Calculated properties

According to r2SCAN, the (110) surface of Ca2MgWN4 [Pmn21] (9.5 Å film) has a conduction band minimum below the vacuum level of 1.2 eV. According to HSE06, Te substituting for S in Nb5S4 [I4/m] (1 in 12) has a substitution energy E_sub of 1.5 eV. At the BLYP level, Si₂C [P2/m, monoclinic] shows a DOS near EF (about ±0.4 eV) of 0.115 states/eV per atom. According to PBEsol+DMFT, Co replacing Nb (Co_{Nb}) (4-fold site) in tetragonal Nb₄N₃ (25% Co doping) has a largest local d moment surviving at long times in the paramagnet of 0.404 μ_B and a maximum equal-time d-shell moment of 1.621 μ_B. At the r2SCAN level, neutral Mo on the P site (Mo_{P}) (site 4 of 7) in Ta₂W₂Mo₃P₇ [P3m1, trigonal] (56-atom host supercell, chemical potentials taken from the elemental phases) shows a formation energy E_f of 5.1 eV. According to LAK, neutral Pd on the Si site (Pd_{Si}) (next to 4 Ni, 4 Pd and 1 Pt) in PtPdNi₂Si₂ [P4mm, tetragonal] (24-atom simulation cell) has a DOS near EF (about ±0.4 eV) of 0.477 states/eV per atom. According to PBEsol, the (100) surface of Sr4Bi2O [I4mm] (7.5 Å film) has a surface formation energy of 0.8 J/m^2. At the vdW-DF2 level, As replacing Sb (As_{Sb}) (site 4 of 6) in In₅GaSb₆ [Cm, monoclinic] (on 1 of 18 sublattice sites) (remark: doubtful: it includes the strain energy of another functional's geometry) shows a substitution energy E_sub of -0.1 eV. At the rMS-RPBEl level, Li replacing Ga (Li_{Ga}) in V₆IrGa [Pm3̄, cubic] (on 1 of 4 sublattice sites) shows a DOS near EF (about ±0.4 eV) of 0.900 states/eV per atom. At the r2SCAN+D3(BJ)-ATM level, a neutral Sb-site vacancy (V_{Sb}) in ordered InP₀.₂₅As₀.₂₅Sb₀.₅ [I4̄2m, tetragonal] (32-atom simulation cell) (remark: doubtful: the moment doesn't fit the electron count, so bands are partly filled on this k-mesh) shows a cell spin magnetic moment of 0.750 μ_B and a maximum spin magnetic moment on a single atom of 0.046 μ_B. At the HSE12s level, the SrFe₂NAs(1 0 0) surface [Cmcm, orthorhombic] (t_film = 7.7 Å) shows a net spin moment of 1.4 μB per atom. According to r2SCAN, Se replacing O (Se_{O}) (site 2 of 5) in Y₃WO₇ [C222₁, orthorhombic] (on 1 of 28 sublattice sites) has a DOS near EF (about ±0.4 eV) of 0.028 states/eV per atom. According to r2SCAN-L, Sn3Si3CGe5 [Cm] has a DOS near EF (about ±0.4 eV) of 0.044 states/eV per atom. At the rVV10 level, HfTaS₂Se₂ [Cm, monoclinic] shows a ΔHf of -1.2 eV per atom. According to r2SCAN, Mn₂FeB₂ [P4/mbm, tetragonal] has a DOS near EF (about ±0.4 eV) of 0.485 states/eV per atom, a spin polarization around the Fermi energy of 34.91 % and a maximum spin magnetic moment on a single atom of 2.452 μ_B. At the HSE12s level, the NaSnF₂Br(0 1 0) surface [P2₁/m, monoclinic] (t_film = 8.1 Å) shows a calculated smallest valence-to-conduction band gap at the same k-point of 4.235 eV. At the r2SCAN level, the GdCuCd(101̄0) surface [P6̄2m, hexagonal] (t_film = 12.8 Å) shows a DOS near EF (about ±0.2 eV) of 0.774 states/eV per atom, a spin polarization around the Fermi energy of 30.14 % and a maximum spin magnetic moment on a single atom of 7.456 μ_B. According to r2SCAN, Ca₈Pd₅AuZn₂ [Fmm2, orthorhombic] has a volume of 24 Å³/atom. At the PBEsol level, Hf₅Bi₄ [I4/m, tetragonal] shows a volume of 25 Å³/atom. According to PBEsol, LaNbSi₃ [P6₃/mmc, hexagonal] has a single-crystal elastic constant C33 of 219.0 GPa, a single-crystal elastic constant C44 of 82.19 GPa, a Voigt-Reuss-Hill Poisson ratio ν_VRH of 0.225, a polycrystalline longitudinal elastic wave velocity vl of 6.536 km/s, a S-wave velocity of the polycrystalline material of 3.895 km/s and an elastic Debye temperature θD of 481.2 K. According to PBEsol, a sheet of CuZnBi has a work function Φ of 4.0 eV. At the optB88-vdW level, a neutral Ni-site vacancy (V_{Ni}) in SrPtNiGa₂ [P4/nmm, tetragonal] (30-atom simulation cell) shows a DOS near EF (about ±0.4 eV) of 0.511 states/eV per atom. At the HSE06 level, a neutral Pd-on-Ca antisite (10-fold site) in Ca3Pd2 [R-3] (30-atom cell, Ca-rich) (remark: doubtful: it includes the strain energy of another functional's geometry) shows a formation energy E_f of 2.2 eV. According to LDA, a neutral S interstitial (Sᵢ) in CoNi₅S₈ [I4̄m2, tetragonal] (28-atom simulation cell) has a DOS near EF (about ±0.4 eV) of 0.598 states/eV per atom. According to HSE12s+SOC, an ultrathin sheet of Hf₂ZrS₄Te₂ [C2/m, monoclinic] (number of layers: 2) has a conduction band minimum below the vacuum level of 4.9 eV. According to HSEsol, the SrGaN(1 0 0) surface [P4/nmm, tetragonal] (t_film = 7.5 Å) (remark: doubtful: this k-mesh is coarse for a metal) has a work function Φ of 2.3 eV. According to LDA, the (001) surface of Pd4Al [P213] (13.2 Å film) (remark: doubtful: it includes the strain energy of another functional's geometry) has a surface formation energy of 2.1 J/m^2. At the DD-r2SCANH level, Bi replacing Sn (Bi_{Sn}) in Sn₆SiO₈ [F4̄3m, cubic] (16.7% Bi doping) shows a calculated energy gap between occupied and unoccupied states of 1.031 eV, a cell spin magnetic moment of 0.999 μ_B and a maximum spin magnetic moment on a single atom of 0.368 μ_B. According to PET-OMat-S (machine-learned potential), Pt₅PdCo₂Ni₄ [Imm2, orthorhombic] has a B0 of 193 GPa. According to r2SCAN, the PdS(112̄0) surface [P6₃/mmc, hexagonal] (t_film = 10.8 Å) has a DOS near EF (about ±0.2 eV) of 0.504 states/eV per atom. According to SevenNet-0 (machine-learned potential), the (10-11) surface of Ni2AuSn2Sb2 [R-3m] (11.0 Å film) has a surface formation energy of 0.4 J/m^2. At the HSE06 level, a neutral B-site vacancy (V_{B}) (next to 2 As and 2 P) in B₄P₂AsSb [Pmm2, orthorhombic] (32-atom simulation cell) shows a calculated energy gap between occupied and unoccupied states of 0.000 eV.